compound; space group; case; functional; remark; result
tBuNH2 adsorbed on bare monoclinic HfO2(-111); -; intact molecule, surface coverage 0.76 nm^-2; r2SCAN+rVV10; -; "net Bader charge of the adsorbate 0.08 e; change in vacuum level on adsorption -0.79 eV"
bare AlN(101̄0) surface; -; "surface Al atom (bonded to H and 3 N; 0.1 Å above the adsorbate-free surface's top heavy atom; one of 2 alike) beside reacted Si2H6 (split into H4Si2 (on N) and 2 × H (on Al)), adsorbed at an areal density of 1.08/nm²"; HSE06 ΔSCF on r2SCAN+rVV10 geometries; "its lab check passed, but had no case like this; other products may be lower"; Al 2p3/2 CLS relative to the substrate component 0.36 eV
amorphous In-Ga oxide (In:Ga = 1:5); -; Ga atom (bonded to 4 O at 1.79 to 1.89 Å) (the higher in coupling of 2 such), defect-free, quenched sample 6; r2SCAN with semicore states; "such values missed their lab check; a learned potential made the glass"; ⁷¹Ga C_Q 26.5 MHz
gas-phase abstraction Nb((CH3)3CN)(N(CH3)2)3 + CH3 → Nb((CH3)3CN)(CH3NCH2)(N(CH3)2)2 + CH4; -; -; ωB97X-D3(BJ); -; "Δ‡S at 298 K and 1 bar (doublet PES, referenced to separated reactants) -127.5 J/(mol K); zero-point vibrational energy contribution to the enthalpy of activation from separated reactants along the doublet path -2.4 kJ/mol"
gaseous NHF; -; name: fluorohydridonitrogen; binary-encounter-Bethe (BEB) theory on G0W0 levels//ωB97X-D3(BJ); not checked against measurements; "electron-impact TICS at 15 eV 0.163 Å²; electron-impact TICS at 20 eV 0.620 Å²; electron-impact TICS at 30 eV 1.64 Å²; electron-impact TICS at 50 eV 2.75 Å²; electron-impact TICS at 70 eV 3.19 Å²; electron-impact TICS at 100 eV 3.36 Å²"
InMe3 adsorbed on Ge(111), with one H on each top Ge atom; -; coverage 0.80 per nm², reacted: split into InC2H6 (on Ge) and CH4 (with H from the surface, unbound), 1 In-C bond opened; rev-vdW-DF2//r2SCAN+rVV10; "not checked against measurements; other products may be lower"; energy change on reactive adsorption of the gas-phase molecule (negative if exothermic) -1.58 eV
S adsorbed on clean Ni(111), coverage 14.4 nm⁻²; -; 0.62 nm² supercell; rev-vdW-DF2//r2SCAN+rVV10; "a rebuilt layer, which a real surface needn't reach; its electronic state is in doubt; r2SCAN+rVV10 missed its lab check on level shifts"; change in surface work function compared with the surface before modification -0.09 eV
magnesia; -; Li-for-Mg substitution neighboring a Li-for-Mg substitution (Li_Mg–Li_Mg), charge -1, spin 1/2, about C2v symmetry, nucleus: O with 4 Mg at 2.04 to 2.06 Å and 2 Li at 2.10 to 2.11 Å, 3.12 Å from the atom with the most spin; r2SCAN on HSE06 geometries; HSE06, which gave the structure, may spread the hole too far; "oxygen-17 quadrupole coupling constant (QCC) -1.77 MHz; Voronoi atomic spin population ρ 0.098 electrons"
amorphous ternary oxide containing gallium and zinc in a mole ratio of 1 to 2; -; "O atom (of a hydroxyl; neighbours Ga at 1.92 Å (which has 4 O), Zn at 2.01 Å (4 O), Zn at 2.28 Å (5 O); H at 1.025 Å; 1.02 Å from the defect) at interstitial H (charge +1; as a hydroxyl; nearest metals Ga at 2.2 Å, Ga at 2.4 Å, Zn at 2.5 Å, Zn at 2.7 Å and Zn at 2.9 Å), broadening = 1 eV, energy calibrated to expt. ZnO peak"; r2SCAN with a full core hole; "such values missed their lab check; a learned potential made the glass"; "oxygen K-edge XAS onset (0.25 Mb cross-section threshold) 533.71 eV; spectral centroid Ec of the oxygen K-edge absorption in the range 528 to 548 eV 539.77 eV; energy of the sole O K-edge XANES peak 539.0 eV"
NbB2; P6/mmm; Zn on B's site; r²SCAN; -; "q_Bader(Zn) -0.45 e; magnetic moment on the Zn atom 0 μB; relaxation volume ΔV_rel 9.4 Å^3; nearest Zn–B separation 1.97 Å; nearest Zn–Nb separation 2.55 Å"
a free-standing (001) film of 6 cation layers cut from monoclinic (P21/c) ZrO2; -; 2×1 cell, bare, doped with 2 Ga for Zr and 1 O vacancy per 54 Å² cell, dopants in the middle layers; r2SCAN+rVV10; "not checked against measurements; the doped film is only metastable"; "average change in bond vectors upon doping, cation layer 1 counted inward from the surface, mean over both sides 0.14 Å; average change in bond vectors upon doping, cation layer 2 counted inward from the surface, mean over both sides 0.19 Å; average change in bond vectors upon doping, cation layer 3 counted inward from the surface, mean over both sides 0.43 Å"
(110) surface of MgF₂; -; ligand transfer F* + In(CH3)3 → CH3* + InF(CH3)2, which hands CH3 to a top Mg atom (originally bonded to 5 F), 1.58 nm² supercell; r2SCAN+rVV10; "not checked against measurements; the ligand ends on another atom"; E_rxn, isolated reactants to isolated products 1.68 eV
SiO2; P42/mnm; rutile-type structure, in tension along [100], other stresses relaxed; HSE06 on r2SCAN geometries; "past the first instability in r2SCAN; on a coarse k-mesh that may miss the band edges"; bandgap at the r2SCAN peak stress 6.44 eV
S adsorbed on clean Al(100), coverage 9.4 nm⁻²; -; reaction S(g) → S(surface), 1.27 nm² supercell; RPBE//r2SCAN+rVV10; "r2SCAN+rVV10 missed its lab check; a rebuilt layer, which a real surface needn't reach"; mean differential reaction energy over the range from zero to this coverage -4.40 eV
TiSi2; Cmcm; Mo migration by the interstitial mechanism, axes a < c < b; r²SCAN; -; "molybdenum Bader net charge in the minimum-energy state -1.02 e; μ(Mo) in the lowest-energy state 0 μB; defect relaxation volume in the ground state 32.7 Å^3; minimum Mo-Si distance in the ground state 2.27 Å; minimum Mo-Ti distance in the ground state 2.68 Å"
cubic SrTiO3 (Pm-3m) with W on 12.5% of the Ti sites (2.1×10²¹ cm⁻³); -; periodic array of neutral dopants, at the undoped r2SCAN lattice, no spin-orbit coupling; r²SCAN; "the same calculation in HSE06 missed its lab check; the Fermi level is uncertain"; Fermi level with the valence band maximum set to zero 2.804 eV
indium gallium zinc oxide; -; O recoil, layered, Ga/Zn-ordered structure, axes b < a < c, bonded to 3 In and 1 Zn, 182-atom cell at 0 K, kicked about 3° off [001], 60° from pointing at a bonded neighbour, on a line that passes 1.7 Å from the Zn atom 4.1 Å ahead, one trajectory after a recoil of 14.3 eV; r2SCAN molecular dynamics; may be off, as a trajectory didn't conserve energy well; "excess potential energy over the defect-free crystal at t = 27.4 fs 9.10 eV; excess potential energy over the defect-free crystal at t = 42.39 fs 11.04 eV; excess potential energy over the defect-free crystal at t = 63.83 fs 9.18 eV; excess potential energy over the defect-free crystal at t = 92.93 fs 9.73 eV; excess potential energy over the defect-free crystal at t = 141.68 fs 10.44 eV; excess potential energy over the defect-free crystal at t = 209.18 fs 9.64 eV"
Hf(CH3O)(MeCp)2(CH2) adsorbed on Hf/N-terminated HfN(100); -; -; RPBE//rev-vdW-DF2; the same calculation in rev-vdW-DF2 missed its lab check; reaction energy to form it from solid hafnium and gaseous CH₄, H₂O and H₂ 14.13 eV
amorphous ternary oxide containing indium and zinc in a mole ratio of 1 to 2; -; "O atom (bonded to 1 In and 3 Zn; 3.94 Å from the defect) at an O vacancy holding two H (charge +2; as one H on metal and a hydroxyl; the missing O was bonded to 2 In and 2 Zn; nearest metals In at 2.1 Å, Zn at 2.1 Å, Zn at 2.4 Å, In at 2.8 Å and Zn at 3.0 Å)"; LAK on r2SCAN geometries; "such values missed their lab check; a learned potential made the glass"; ¹⁷O QCC (C_Q) 2.77 MHz
polar orthorhombic (Pca21) HfO2 with Y on 12.5% of the cation sites and compensating vacancies on 3.12% of the O sites; -; (111) film at 0% biaxial strain, one quasi-random Hf28Y4O62 cell, uniform polarization reversal through the tetragonal structure; r²SCAN; "the same calculation in r2SCAN+rVV10 missed its lab check; the tetragonal structure is distorted; real films switch at far lower fields"; "intrinsic coercive field from max. dE/dP along the path, forward switching 15.8 MV/cm; intrinsic coercive field for backward switching, from the steepest slope of the energy path 7.7 MV/cm"
4H-carborundum; -; missing Si atom neighboring a N-for-C substitution (V_Si–N_C), hk configuration, C(h) and Si(k) sites, total magnetic moment 1 μ_B for q = 0 and 2 μ_B for q = -1; HISS; "may be a broken-symmetry spin state; such barriers missed their lab check, and real ones can be far lower"; "Marcus-theory energy barrier to electron capture, initial charge 0 1.34 eV; hole capture barrier Eb (classical, CCD, initial charge state q = -1) 1.50 eV; Marcus hole-capture barrier, q = -1 1.72 eV"
interstitial H in amorphous In-Sn-Zn oxide (In:Sn:Zn = 1:1:1); -; mean over samples; HSE; "a learned potential made the glass; the activation energy is too high, to judge by measurements on In-Ga-Zn oxides"; percolation threshold energy for long-range hopping above the most stable site, charge state +1 1.42 eV
P at the Ir(111)/bilayer graphene coincidence interface; -; one solute in every 0.83 nm², 13:16 surface cells coincident, 13.9° twist, graphene lattice strained by -0.5% and -0.5%; r2SCAN+rVV10; "the same calculation in r2SCAN missed its lab check; an idealized interface, with no sites tried inside the graphene"; "Rice-Wang ΔW_sep per solute, solute retained on the cleaved Ir surface (< 0 embrittling) -1.30 eV; W_sep(segregated) − W_sep(clean), solute on the Ir free surface -0.25 J/m2"
reaction Si₂H₆* → SiH₃SiH₂* + H* on Ni-terminated δ-Ni₂Si(100) (axes b < a < c) precovered with 2.9 CH₂CHCH₂ per nm²; -; supercell area of 1.05 nm²; RPBE//rev-vdW-DF2; "the layer rearranges into a higher form than its reference, and a lower one may exist; it may split as it lands"; activation barrier relative to the adsorbed reactant 0.02 eV